DFT results

With PET-MAD-S 1.6 (machine-learned potential), we obtain for Ba$_3$Ca$_4$ (I4/mmm) (remark: doubtful: it relaxed to a cell whose proportions differ from the given one's by over 8%; without LO-TO splitting) a highest zone-center phonon frequency of 148 cm⁻¹. Calculations on a Mn$_{\mathrm{Fe}}$ center (next to 9 Ni and 3 Pd) in Fe$_3$CoPd$_2$Ni$_6$ (Pm) (1 in 6) with r2SCAN yield a lattice constant a of 5.131 Å, a lattice constant b of 3.578 Å, a lattice constant c of 8.062 Å, a mean distance from the doped site to its 12 nearest neighbours of 2.575 Å and a change in volume per atom of 0.469 %. Calculations on the SrZnSn$_2$(010) surface (P2$_1$/m) (4.5 Å film) with HSE06 (remark: doubtful: it includes the strain energy of another functional's geometry) yield a surface energy of 0.6 J/m². With PBEsol+DMFT, we obtain for BaRh3Ge2 (P6/mmm) a largest lasting moment of a d shell in the paramagnet of 0.035 μB, a largest instantaneous moment of a d shell of 1.119 μB and a mass enhancement of the quasiparticles of 1.086. With PBEsol, we obtain for the MgHgBeS$_3$(11-20) surface (P3m1) (7.7 Å film) an electron affinity of 3.9 eV. Calculations on a neutral Vac$_{\mathrm{Nb}}$ center in NbMo$_3$ (P4/mmm) (32-atom cell) with MS-B86bl yield a density of states within about 0.4 eV of the Fermi level of 0.674 states/eV per atom. With r2SCAN, we obtain for the neutral V(O) defect (next to 1 Ga and 1 Si) in CuGaO4Si (I212121, No. 24) (supercell size: 28 atoms) a mean outward shift of the defect site's first shell of neighbours of -0.140 Å and a largest shift of a host atom of 0.912 Å. With r2SCAN, we obtain for the (110) surface of SrCaGe (F-43m) (10.4 Å film) a mean distance to the nearest neighbour of 3.098 Å, a distance between the film's outermost nuclei of 8.177 Å and a shortest distance between two atoms of 2.994 Å. Calculations on Ti4IrCo (P4/mmm) with HSE06 (remark: doubtful: it includes the strain energy of another functional's geometry) yield a formation energy of -0.6 eV per atom. With HSE06, we obtain for Sc$_3$Hf$_2$ZrIr$_6$ (Cmmm) a computed band gap of 0.0 eV. With PBEsol, we obtain for a Zr$_{\mathrm{Ti}}$ center in Ti$_6$Rh$_7$Al$_{16}$ (Fm-3m) (1 in 6) a substitution energy of -0.5 eV. Calculations on a Sb$_{\mathrm{S}}$ center (site 1 of 3) in ordered In$_{0.625}$Ga$_{0.375}$Se$_{0.625}$S$_{0.375}$ (P3m1) (1 in 9) with r2SCAN+D3(BJ) yield a lattice constant a of 3.886 Å, a lattice constant c of 32.79 Å, a mean distance from the doped site to its 3 nearest neighbours of 2.630 Å and a change in volume per atom of 1.198 %. Calculations on CaIr4Si2 (P42/mnm) with HSE06 yield a computed band gap of 0.0 eV. Calculations on a S$_{\mathrm{Se}}$ center (site 1 of 7) in Cd$_5$Zn$_2$Se$_7$ (Cm) (1 in 21) with HSE06 yield a computed widest gap near the Fermi level of 1.586 eV and a computed gap between filled and empty levels of 1.586 eV. Calculations on the (010) surface of Y2ScIn3Se6 (C2/m) (12.0 Å film) with HSE06 yield a computed band gap of 1.3 eV. With r2SCAN, we obtain for the RuNiGeSi(100) surface (P2$_1$) (9.3 Å film) a mean distance to the nearest neighbour of 2.348 Å, a distance between the film's outermost nuclei of 8.461 Å and a shortest distance between two atoms of 2.281 Å. Calculations on a neutral Pt-on-Fe antisite in FePt4Ni3 (I4/mmm) (32-atom cell) with WC yield a density of states within about 0.4 eV of the Fermi level of 1.246 states/eV per atom, a spin polarisation near the Fermi level of -35.45 %, a net spin moment of the cell of 23.76 μB and a largest spin moment on one atom of 3.212 μB. With r2SCAN, we obtain for a (001) film of MgRhZn (about 14 Å thick (on the ordered crystal's own axes), with In for the outermost Mg) (remark: doubtful) a work function of 4.1 eV. Calculations on a Cl$_{\mathrm{S}}$ center (next to 3 Mg and 1 Zn) in MgZn$_2$S$_3$ (P6$_3$mc) (16.7% Cl) with DSH (remark: doubtful: the cells may be in different spin or electronic states, so their differences needn't come from the stated change) yield a computed widest gap near the Fermi level of 1.664 eV. With HSE06, we obtain for the (10-10) surface of 2H-CuAlO2 (P63/mmc) (7.4 Å film) a surface energy of 1.0 J/m². Calculations on the (101) surface of Nb4VGa3 (I4/mcm) (11.1 Å film) with HSE06 yield a computed band gap of 0.0 eV. With HSE06, we obtain for the Ni$_5$Ge(100) surface (C2/m) (14.7 Å film) (remark: doubtful: the run may have ended in a false, metastable or unconverged electronic or spin state) a net magnetic moment of 0.6 μB per atom. With PBEsol, we obtain for Se substituting for As in AgIn3As2S2 (P-4m2) (1 in 8) a substitution energy of -0.1 eV. Calculations on the CaNi$_2$P$_4$(010) surface (Fddd) (6.9 Å film) with optPBE-vdW yield a density of states within about 0.2 eV of the Fermi level of 0.392 states/eV per atom. Calculations on the (10-10) surface of La3IrPd2Sn3 (P-62m) (6.5 Å film) with PBEsol yield a surface energy of 1.2 J/m². Calculations on the MnRh$_2$Ga(110) surface (Fm-3m) (6.3 Å film) with LDA yield a work function of 4.7 eV. With HISS+SOC, we obtain for the BaRhPtIn$_2$(100) surface (P4/nmm) (9.3 Å film) a density of states within about 0.2 eV of the Fermi level of 0.328 states/eV per atom. With PBEsol, we obtain for an O$_{\mathrm{C}}$ center (site 1 of 4) in ordered Ta$_{0.625}$Nb$_{0.375}$C (R-3m) (4.17% O) a density of states within about 0.4 eV of the Fermi level of 0.326 states/eV per atom. Calculations on a neutral Ca$_{\mathrm{i}}$ center in CaTeO$_4$ (I4$_1$/a) (24-atom cell, from the pure elements) with LDA (remark: doubtful: it includes the strain energy of another functional's geometry) yield a formation energy of -3.3 eV. With HSE06, we obtain for a (001) film of CaSn$_2$Te$_3$ (about 13 Å thick ({110} on the underlying cubic axes), with Se for the outermost Te) a computed smallest direct gap of 1.133 eV. Calculations on an Au$_{\mathrm{Pt}}$ center (9-fold site) in LaPt$_3$B (P4mm) (5.56% Au) with PBEsol yield a density of states within about 0.4 eV of the Fermi level of 0.284 states/eV per atom. Calculations on a neutral Ti$_{\mathrm{i}}$ center in Ti$_4$P$_3$ (I-43d) (28-atom cell, P-rich) with HSE06 (remark: doubtful: it includes the strain energy of another functional's geometry) yield a formation energy of 6.2 eV.